First-principles data

monoclinic Fe$_{2}$Ni$_{5}$ (C2/c), (1 0 0) surface plane, 10.9-Å-thick slab by HSE12s => calculated bandgap energy 0.00 eV
GdY3Sc4O12 (Pm) by HSE => calculated bandgap energy 6.30 eV
orthorhombic Mg$_{3}$S$_{2}$Se (Immm), (0 1 0) surface plane, 5.3-Å-thick slab by HSE => calculated bandgap energy 3.45 eV
YCu4Ga2 (I4/mmm) by GGA-PBEsol => calculated bandgap energy 0.00 eV
monoclinic Sr$_{2}$Pt$_{2}$In (C2/c), (0 1 0) surface plane, 5.9-Å-thick slab by GGA-PBEsol => calculated bandgap energy 0.00 eV
orthorhombic MnFe$_{3}$Co$_{2}$ (Cmmm) by HSEsol => calculated bandgap energy 0.00 eV
orthorhombic BaO$_{3}$ (Aea2), (0 1 0) surface plane, 7.1-Å-thick slab by HSE => calculated bandgap energy 4.32 eV
Sb4Te3SeBr4 (P3m1) by HSE06+D3 => calculated bandgap energy 1.30 eV
orthorhombic Ag$_{2}$Al$_{6}$AsP$_{3}$Te$_{4}$ (Fmm2) by TPSS => calculated bandgap energy 0.69 eV
hexagonal ZrCuAl (P$\bar{6}$m2), (11$\bar{2}$0) surface plane, 6.3-Å-thick slab by HSE => calculated bandgap energy 0.00 eV
tetragonal Na$_{3}$LiBe$_{4}$Sb$_{4}$ (I4mm) by GGA-PBEsol => calculated bandgap energy 0.71 eV
trigonal TaNi$_{2}$P$_{2}$ (P$\bar{3}$m1), (10$\bar{1}$1) surface plane, 13.8-Å-thick slab by HSE => calculated bandgap energy 0.00 eV
Br2 Cl4 Rb2 Ru1 (I4/mmm, no. 139) by PBEsol+SOC => calculated bandgap energy 0.00 eV
rock salt chromium(III) nitride by LDA (VWN) (remark: not the ground state) => calculated bandgap energy 0.00 eV
NiAu2CuSn2 (Immm) by HSE => calculated bandgap energy 0.00 eV
monoclinic ordered PbS$_{0.75}$Se$_{0.25}$ (P2$_{1}$/m), (0 0 1) surface plane, 11.9-Å-thick slab by N12-SX => calculated bandgap energy 1.94 eV
monoclinic Hf$_{2}$ZrTi$_{2}$S$_{10}$ (C2/m), freestanding sheet, N = 2 layers by r2SCAN+D3(BJ) => calculated bandgap energy 0.80 eV
tetragonal NiZrGeAs (P4/nmm) by GAM => calculated bandgap energy 0.00 eV
orthorhombic TaNbMnB$_{4}$ (Imm2), (0 1 0) surface plane, 6.4-Å-thick slab by HSE => calculated bandgap energy 0.00 eV
trigonal CaRu$_{2}$O$_{6}$ (P$\bar{3}$1m) by DFT-LDA => calculated bandgap energy 0.00 eV
monoclinic Ni$_{7}$In$_{3}$ (C2/m), (0 1 0) surface plane, 3.8-Å-thick slab by r²SCAN => calculated bandgap energy 0.00 eV
PtNi2Ga (I-4m2), (100) surface, 3.7 Å film by HSE => calculated bandgap energy 0.00 eV
hexagonal Sr$_{3}$RhIn$_{3}$Sn$_{2}$ (P$\bar{6}$2m), (10$\bar{1}$0) surface plane, 13.3-Å-thick slab by HISS => calculated bandgap energy 0.00 eV
tetragonal sodium monoxide (P4$_{2}$/mnm) by evGW@r2SCAN => calculated bandgap energy 3.16 eV